Simulation summary

| compound | space group | case | functional | remark | calculated E_gap [eV] | lab value |
|---|---|---|---|---|---|---|
| cubic AgCaGaLa | F-43m | - | PBEsol+SOC | - | 0.0 | - |
| orthorhombic Cd₃STe₃Zn | Pmm2 | -2% uniaxial deformation along [001] | PBEsol | - | 0.4 | - |
| trigonal HMgPRa | P3m1 | biaxially strained by +1% in the (0001) plane | HSE06 | - | 2.6 | - |
| tetragonal CaGe₂PtSi | I4mm | biaxially strained by +1.2% in the (110) plane | HISS | - | 0.0 | - |
| monoclinic BiS₂Te | C2 | - | optB86b-vdW | - | 0.4 | - |
| SmNi2P2 | Fmmm | - | HSE06 | - | 0.0 | - |
| tetragonal strontium dicarbide | I4/mmm | biaxially strained by -1.2% in the (110) plane | HSE06 | - | 2.9 | - |
| trigonal F₆PdRb₂ | P-3m1 | at 5 GPa | HSE06 | - | 4.3 | - |
| triclinic AgCuIn₂Se₂Te₂ | P1 | - | BEEF-vdW | - | 0.0 | - |
| tetragonal ordered Mg₀.₂Cd₀.₈S | I-4 | - | WC | - | 1.4 | - |
| ZnSnCl6 | R-3 | on the lattice of CdSnCl6 | HSE06 | - | 2.8 | - |
| monoclinic Pb₂SSeSnTe | C2 | - | HSE06 | - | 0.5 | - |
| orthorhombic CsCuS | Cmcm | - | Hartree-Fock | - | 9.2 | - |
| orthorhombic K₂PtSe₂ | Immm | +2.25% [100]/[010] shear strain | DD-PBE0 | - | 2.2 | - |
| tetragonal AgCl₄In | I-4 | at 6 GPa | r2SCAN | - | 2.6 | - |
| orthorhombic AuB₂Ti₂ | Cmmm | - | HISS | - | 0.0 | - |
| trigonal C₆Mo₃Si₂Ti | P3m1 | -0.75% uniaxial deformation along [0001] | r2SCAN+rVV10 | - | 0.0 | - |
| layered lithium niobite | - | biaxially strained by +1% in the (10-10) plane | HSE06 | - | 2.3 | - |
| Cs2HgIBr3 | Immm | - | optB88-vdW | - | 0.4 | - |
| tetragonal Ag₂GeSe₄Zn | I-42m | - | evGW@r2SCAN | - | 0.8 | - |
| AlN | Fm-3m | +2.4% biaxial strain in the (001) plane | r2SCANh | - | 5.6 | unstrained AlN (phase not stated): band gap 6.2 eV (extrapolated to 0 K, Varshni fit) |
| TiPdGe | F-43m | - | GW (G0W0 from PBE) | - | 0.8 | - |
| orthorhombic Ba₃Br₂Cl₄ | Amm2 | - | HSE06 | - | 5.5 | - |
| rhombohedral Ge₂La₂Se | R-3m | - | HSE06 | - | 0.0 | - |
| In2BP3 | I-4m2 | -1.2% biaxial strain in the (001) plane | GW (G0W0 from PBE) | doubtful | 0.8 | - |
| tetragonal CaMg₃N₄Rh₄ | I4/mmm | - | r2SCAN | - | 0.0 | - |
| rhombohedral LuNaPo₂ | R-3m | +2.4% [11-20] uniaxial strain, lateral dimensions fixed | HSE06 | - | 1.7 | - |
| tetragonal CdLiRbTe₂ | I-4m2 | in the unit cell of RbLiMgTe₂ | HSE06 | - | 2.2 | - |
| orthorhombic Ca₂CoNiP₄Pd₂ | C222 | - | PBEsol+DMFT | - | 0.0 | - |
| monoclinic RbS₄Sb₂Tl | C2 | - | r2SCANh+SOC | - | 2.0 | - |
| orthorhombic ordered Hf₀.₅Zr₀.₅O₂ | Cmmm | - | mTASK | - | 5.2 | - |
| monoclinic BrCa₂Cl₂O₂ | C2/m | - | r2SCAN+rVV10 | - | 0.0 | - |